Simulation summary

formula; space group; functional; result
Na4Ce3InS8; R-3m; r2SCAN; "nearest neighbours (In–S) 2.73 Å; nearest neighbours (Ce–S) 2.83 Å; nearest neighbours (Na–S) 2.92 Å"
orthorhombic Rb2TeSe2; Imm2; r2SCAN+rVV10; "nearest neighbours (Te–Se) 2.81 Å; nearest neighbours (Rb–Se) 3.50 Å"
tetragonal CaIr4B4; P4_2/nmc; r2SCAN; "nearest neighbours (B–B) 1.90 Å; nearest neighbours (Ir–B) 2.20 Å; nearest neighbours (Ca–Ir) 2.94 Å"
monoclinic Zr3PSe3; P2_1/m; r2SCAN; "nearest neighbours (Zr–P) 2.55 Å; nearest neighbours (Zr–Se) 2.66 Å"
Sr2YRh4Sb3; P-4m2; r2SCAN; "nearest neighbours (Rh–Sb) 2.59 Å; nearest neighbours (Y–Rh) 2.76 Å; nearest neighbours (Sr–Sb) 3.38 Å"
CaCuVTe3; P21/m; r2SCAN+rVV10; "nearest neighbours (Cu–Te) 2.59 Å; nearest neighbours (V–Te) 2.75 Å; nearest neighbours (Ca–Te) 3.15 Å"
cubic Ti3Rh4Al8; Fm-3m; r2SCAN; "nearest neighbours (Rh–Al) 2.48 Å; nearest neighbours (Ti–Rh) 2.53 Å"
Fe2TiO4; C2/c; r2SCAN+U; "nearest neighbours (Ti–O) 1.88 Å; nearest neighbours (Fe–O) 2.00 Å"
orthorhombic ThS3; Cmcm; r2SCAN+rVV10; "nearest neighbours (S–S) 2.10 Å; nearest neighbours (Th–S) 2.84 Å"
monoclinic Ca2PaP3; C2/m; r2SCAN; "nearest neighbours (Pa–P) 2.76 Å; nearest neighbours (Ca–P) 2.87 Å"
hexagonal Sc3Pd3Zn2; P6_3/mcm; r2SCAN; "nearest neighbours (Zn–Zn) 2.64 Å; nearest neighbours (Sc–Pd) 2.68 Å"
orthorhombic Y5In2Si; Pbam; r2SCAN; "nearest neighbours (Y–Si) 2.93 Å; nearest neighbours (Y–In) 3.17 Å"
tetragonal Rb2RaTa2O7; I4/mmm; r2SCAN; "nearest neighbours (Ta–O) 1.84 Å; nearest neighbours (Ra–O) 2.86 Å; nearest neighbours (Rb–O) 2.89 Å"
rhombohedral ScZr2NbZn8; R3m; r2SCAN; "nearest neighbours (Zn–Zn) 2.56 Å; nearest neighbours (Zr–Zn) 2.95 Å; nearest neighbours (Nb–Zn) 2.97 Å; nearest neighbours (Sc–Zn) 3.02 Å"
orthorhombic K6TeBr4; Cmcm; r2SCAN+rVV10; "nearest neighbours (K–Br) 3.17 Å; nearest neighbours (K–Te) 3.34 Å"
rhombohedral Ca2RhP; R3m; r2SCAN+rVV10; "nearest neighbours (Rh–P) 2.33 Å; nearest neighbours (Ca–P) 3.00 Å; nearest neighbours (Ca–Rh) 3.00 Å"